We ran optB88-vdW//r2SCAN+rVV10 on the reaction SiH3(NiPr2) → SiH2(NiPr2)* + H* (SiH3(NiPr2) = (diisopropylamino)silane) at a full inhibitor layer of aniline (bound by aniline → C6H6N* + ½ H2; 2.6 per nm²), less one molecule per cell, on bare (110) face of molybdenum (surface cell area 1.54 nm²) (remark: not checked against measurements; other bonds change too) and found that its reaction energy (from the separated reactants to the adsorbed products) is -3.69 eV.
When the reaction TaCl5 → TaCl4* + Cl* on bare (0001) face of ruthenium (surface cell area 1.01 nm²) is calculated with r2SCAN+rVV10 (remark: not checked against measurements), the reaction energy (from the separated reactants to the adsorbed products, with the surface annealed) is -4.80 eV.